DFT results

* orthorhombic NaGeSbO$_5$ [Pna2$_1$], 121Sb Mössbauer effect: r²SCAN site-averaged isomer shift δ$_{IS}$ (rel. to InSb) 8.68 mm/s
* orthorhombic ScGa$_2$ [Imma]: r²SCAN wavelength of the dip in reflectivity 670 nm, reflectivity at the dip wavelength 48 %